Calculated properties

Calculations on thermal ALD of Ni on Ni(111) from Ni(dmap)2, then SiH4 (doses: 10 Pa for 2 s then 100 Pa for 10 s, with 5 s purges, dmap: 1-dimethylamino-2-propoxide) with a mean-field microkinetic model on optB88-vdW//rev-vdW-DF2 (worse than guessing on published processes) (remark: this model missed its lab check; the model has no sink for the precursor's carbon, so any that stays limits growth; no growth of Ni, with solid SiO2 favoured; that may be false, as this functional puts deposition too far uphill; not yet steady) yield a net Ni GPC at 100 °C of 0.00 atoms/nm².
Calculations on the (101) surface of IrSi in Pnma (MnP-type structure, axes b < a < c, 16.6 Å slab, relaxed in the 1×1 cell, cut between atomic planes 0.98 Å apart, with Si outermost on both sides, for the Ir atom 0.33 Å below the outermost atom) with r²SCAN yield an outward relaxation relative to the bulk-terminated position of -0.04 Å, an in-plane shift Δr$_{∥}$ from the bulk lattice site of 0.05 Å, a Bader charge of -1.15 e and a closest Ir-Si contact of 2.379 Å.
Calculations on a regular Si-Si bond with added NH near the interface of Si4O5N2 on Si(001) (0.1 Å into the amorphous Si4O5N2 from interface 2) with TASK (remark: one site in one model; shallow levels aren't counted; a lower structure may be missing; the passivant doesn't stay bonded at the defect; the defect moves or rebonds away from this site) yield a thermodynamically stable charge state across the entire band gap of Si of 0.00 e.
Calculations on a Ge vacancy near the SiO$_{2}$/Si$_{0.75}$Ge$_{0.25}$(110) interface (Si$_{0.75}$Ge$_{0.25}$ strained to Si) (2.8 Å into the Si0.75Ge0.25 from interface 1, at a site bonded to 4 Si) with HSE06 (remark: one site in one model; one charge is only metastable; a nearby site is lower; a lower state of another sort isn't counted; includes a wider rearrangement of the stack; not converged with the cell's size; this method missed its lab check) yield a Fermi level position above the Si$_{0.75}$Ge$_{0.25}$ VBM where the stable charge state changes between +1 and 0 of -0.65 eV, a thermodynamic transition level (+1/0), energy below the conduction band edge of Si$_{0.75}$Ge$_{0.25}$ of 1.54 eV, a thermodynamic charge-state transition energy (+1/0) measured from the valence band top of amorphous SiO$_{2}$ of 3.17 eV and a depth of the (+1/0) defect level below the conduction band edge of amorphous SiO$_{2}$ of 4.30 eV.
With a mean-field microkinetic model on r2SCAN+rVV10//rev-vdW-DF2 (worse than guessing on published processes), we obtain for the thermal ALD recipe for Mo on Mo(111) that doses Mo(CH2CHCH2)Cp(CO)2, O$_{2}$ and H$_{2}$ in that order (doses: 10 Pa for 2 s then 100 Pa for 10 s then 100 Pa for 10 s, with 5 s purges) (remark: this model missed its lab check; the precursor already loosens a ligand as it lands; the model has no sink for the precursor's carbon, so any that stays limits growth; saturation is unsure, as dense layers rebuild the surface; self-limited growth) a net Mo GPC at 400 °C of 1.7 atoms/nm².
With rev-vdW-DF2//r2SCAN+rVV10, we obtain for the ligand transfer F* + SOCl2 → Cl* + SOFCl, which hands Cl to a top Zr atom (originally bonded to 6 F) on (100) surface of β-ZrF$_{4}$ (1.54 nm² cell) (remark: not checked against measurements) an adsorption energy of the reactant in the initial state, negative when bound of -0.77 eV, a reaction energy from the separated reactants to the separated products of 0.29 eV, a ΔE from separated reactants to adsorbed products, prior to desorption of 0.01 eV and a desorption energy of the product molecule of 0.28 eV.
With ωB97M-V//ωB97X-D3(BJ), we obtain for the gas-phase ligand exchange WO2(CH3)Cl + Al(CH3)3 → WO2(CH3)2 + Al(CH3)2Cl an Eckart tunneling coefficient of the highest-lying transition state at 100 °C of 1, an Eckart tunneling coefficient of the highest-lying transition state at 200 °C of 1, an Eckart tunneling coefficient of the highest-lying transition state at 300 °C of 1 and an Eckart tunneling coefficient of the highest-lying transition state at 400 °C of 1.
Calculations on wurtzite-type AlN with zinc substituted on 16.7% and silicon on 16.7% of the cation sites ((0001) film at -3% biaxial strain, one quasi-random Al32Zn8Si8N48 cell, lowest unconstrained path found for polarization reversal in 48 formula units) with PBEsol (remark: not checked against measurements) yield a switching barrier E$_{b}$ of 98.0 meV per formula unit.
With LAK + Landauer transport, we obtain for Mo substituting for Al at the Σ3 (111)[1$\bar{1}$0] symmetric tilt grain boundary in CsCl-type RuAl (1.62 solute atoms per nm²) (remark: the same calculation in r2SCAN missed its lab check on pure metals' clean boundaries; the solute hardly binds there; the solute's site lies off the boundary plane; may not be converged) an increase in resistance-area product over the clean boundary of -0.060 fΩ m², a RA product of 1.46 fΩ m², an average reflection probability R of 67.0 % and an area-normalised Landauer conductance, G/A of 0.4574 ×10¹⁵ S/m².
Calculations on one H atom on free-standing monolayer h-BN with a four-atom hole (one N and its three neighbours) whose 6 rim atoms each carry one H with RPBE-D3(0) on r2SCAN+rVV10 geometries (remark: r2SCAN+rVV10 missed the one such barrier measured; changing places with one of the sheet's atoms may be far easier; partly strain, at r2SCAN+rVV10's lattice constant) yield a permeation barrier across the sheet relative to the landing site of 0.14 eV, an energy at the permeation saddle point (free-atom limit taken as zero) of 0.08 eV, an E$_{TS}$ for penetration relative to ½ H$_{2}$ of 2.37 eV and an energy at the highest point of the path through the sheet, relative to an adatom on the pristine sheet of 0.13 eV.
With PBEsol on rescaled r2SCAN geometries, we obtain for an added oxygen atom in amorphous Cu$_{50}$Ta$_{50}$ (mean over cells, most stable site half filled in equilibrium with ideal triplet O2 gas) (remark: not checked against measurements; the glass itself settled at a site, which makes this unsure; a most stable site has a host atom moved to another place, and a lower one may have been missed; a learned potential made the glass) a lg(p$_{gas}$/bar) at 25 °C of -127.6, a lg(p$_{gas}$/bar) at 100 °C of -100.1 and a lg(p$_{gas}$/bar) at 400 °C of -51.3.
Calculations on AlH3(N(CH3)3) adsorbed on Ru(0001) precovered with 11.8 F per nm² (1.02 nm² cell) with rev-vdW-DF2 (remark: an adsorbed state may be short-lived; it may split as it lands) yield a shortest Al–Ru bond length between adsorbate and surface of 2.55 Å, a shortest H–Ru bond length between adsorbate and surface of 1.71 Å, a d(Al–N) in the adsorbate of 1.94 Å, a d(C–N) in the adsorbate of 1.50 Å and a r$_{max}$(Al–H), adsorbate-internal bonds of 1.79 Å.
With r2SCAN+rVV10, we obtain for an F atom (bonded to C, and to Zr of the surface; F-C 1.44 Å, F-surface Zr 2.56 Å; one of 2 alike) of intact adsorbed hexafluorobutadiene on clean monoclinic ZrO$_{2}$($\bar{1}$11) slab (coverage 0.75 per nm²) (remark: at best metastable, as a reacted form is lower) a vertical position with respect to the top non-H surface atom prior to adsorption of 1.3 Å.
Calculations on the point defect B$_\text{i}$ in zinc-blende AlP (charge +1, no free-carrier scattering, 1e20 defects/cm³) with r2SCAN + T-matrix and Boltzmann transport (remark: this method missed its lab check on dopants that give free carriers; the defect's scattering is probably a little low) yield a κ$_{ph}$ at 300 K for a 20 nm phonon-boundary scattering length of 10.7 W/(m·K), a κ$_{ph}$ at 300 K for a 100 nm phonon-boundary scattering length of 20.6 W/(m·K) and a κ$_{ph}$ at 300 K for a 1000 nm phonon-boundary scattering length of 32.7 W/(m·K).
With PBEsol, we obtain for the band of the antisymmetric deformation of CH3 bonded to C (mixed with the scissor of CH2 bonded to C and N; 2 modes per cell) at the reacting site before the step O-Hf(NEtMe)(OH)2* + H2O → O-Hf(OH)3* + HNEtMe (earlier: Hf(NEtMe)4 binds at O-H and loses NEtMe as HNEtMe, then H2O replaces the grafted group's NEtMe with OH, releasing HNEtMe (twice)) on hydroxylated α-cristobalite SiO$_{2}$(101) (single silanols, 4.9 OH/nm²) (1.6 nm² cell) (remark: not checked against measurements) a per-cell infrared absorption intensity for light polarized normal to the surface of 2.7 km/mol.
With RPBE//r2SCAN+rVV10, we obtain for the reaction S-H* + TiCl4 → S-TiCl3* + HCl (first ligand exchange) on zinc-blende ZnS(110), with one H2S for each top Zn, a third of them split into SH and H (1.22 nm² cell) (remark: not checked against measurements; the reference surface relaxed to a lower form) a ΔE$_{ads}$ before reaction (negative if bound) of 0.40 eV, a reaction energy from separated reactants to separated products of 0.68 eV, an E(separated products, best site found) − E(separated reactants) of 0.55 eV, an energy of the adsorbed products relative to the separated reactants, before desorption of 0.79 eV and a desorption energy E$_{des}$ (gaseous product) of -0.11 eV.